Computed values

Task: estimate the r2SCAN+DMFT at 600 K with J = 1 eV and a fixed double counting result for Mn3Cu5 [Cmmm] (j: 1.0, double counting: fixed, bands: r2scan, kelvin: 600).
Answer: change in resistivity ρ on lowering the assumed scattering rate from Γ to Γ/10 6 %, paramagnetic-state power factor at 600 K from dynamical mean-field theory 2.1 μW/(cm K²) and electronic thermal conductivity κ_e in the paramagnetic state at 600 K from DMFT 14.2 W/m-K